First-principles data

PBEsol on r2SCAN geometries run on TaN (#189), Cu solute, Δμi ≤ 0 and vacancy E_f ≥ 0 as the only bounds on the rich limits, no limits from other compounds (remark: the same calculation in r2SCAN missed its lab check; may not be converged with the cell's size; this route is in doubt) finished: equilibrium activation energy of diffusion by Ta vacancies, from its most stable site (Ta-rich) = 6.94 eV, equilibrium activation energy of diffusion by Ta vacancies, from its most stable site (N-rich) = 4.25 eV